Calculations on Cu4Ni2Pt (R3m) ([0001] axis strained by +2%, remaining dimensions unchanged) with PBE yield a density of electronic states g(E) within roughly 0.2 eV on either side of the Fermi level of 0.677 states/eV per atom, a total energy per atom referenced to zero strain of 3.984 meV per atom and a uniaxial normal stress (compression negative) of 5.288 GPa.

Calculations on Ga3Ru5 (Cmmm) (fixed Ni5Ga3 cell) with PBE yield a density of electronic states g(E) within roughly 0.2 eV on either side of the Fermi level of 1.114 states/eV per atom, a spin polarisation in the vicinity of the Fermi level of 1.02 % and a highest spin moment of any atom of 0.335 Bohr magnetons.

Calculations on Ge3C (P3m1) ((0001)-plane biaxial strain: +1.6%) with GFN1-xTB (tight binding) yield a density of electronic states g(E) within roughly 0.2 eV on either side of the Fermi level of 0.140 states/eV per atom, a total energy per atom referenced to zero strain of 5.316 meV per atom and an average in-plane stress (tensile positive) of 2.734 GPa.

Calculations on Ag3CuNi2Sn2 (Amm2) with PBEsol (remark: doubtful) yield a density of electronic states g(E) within roughly 0.2 eV on either side of the Fermi level of 0.452 states/eV per atom.

With r²SCAN, we obtain for WMo (Imma) a density of electronic states g(E) within roughly 0.2 eV on either side of the Fermi level of 0.482 states/eV per atom and an average Fermi velocity of 7.624 10⁵ m/s.

With RPBE, we obtain for ReYSi (P4/nmm) (fixed YMnSi cell) a density of electronic states g(E) within roughly 0.2 eV on either side of the Fermi level of 0.787 states/eV per atom.

With rev-vdW-DF2, we obtain for TaWCr2P4 (Amm2) (at 6 GPa) a density of electronic states g(E) within roughly 0.2 eV on either side of the Fermi level of 0.435 states/eV per atom.

With PW91, we obtain for Pt2Ga3 (P-3m1) a density of electronic states g(E) within roughly 0.2 eV on either side of the Fermi level of 0.229 states/eV per atom.

Calculations on Pt2LaGeSi (Pmm2) ((100)-plane biaxial strain: +4.5%) with PBEsol yield a density of electronic states g(E) within roughly 0.2 eV on either side of the Fermi level of 0.568 states/eV per atom, a total energy per atom referenced to zero strain of 47.98 meV per atom and an average in-plane stress (tensile positive) of 8.473 GPa.

With PBEsol, we obtain for TiTaAl6 (C2/m) (+1% biaxial strain in the (001) plane) a density of electronic states g(E) within roughly 0.2 eV on either side of the Fermi level of 0.305 states/eV per atom, a total energy per atom referenced to zero strain of 2.363 meV per atom and an average in-plane stress (tensile positive) of 2.493 GPa.

Calculations on WTa2S6 (Cm) ((001)-plane biaxial strain: -2%) with PBE+D3(BJ) yield a density of electronic states g(E) within roughly 0.2 eV on either side of the Fermi level of 0.542 states/eV per atom, a total energy per atom referenced to zero strain of 13.05 meV per atom and an average in-plane stress (tensile positive) of -5.798 GPa.

With PBEsol, we obtain for AuAg3In4 (P3m1) (+1.6% uniaxial strain along [0001]) a density of electronic states g(E) within roughly 0.2 eV on either side of the Fermi level of 0.312 states/eV per atom, a total energy per atom referenced to zero strain of 1.227 meV per atom and a uniaxial normal stress (compression negative) of 1.105 GPa.